Simulation summary

TiVZn4(101) surface [P4/mmm, tetragonal], 10.6 Å film by r²SCAN => surface energy 1.9 J/m2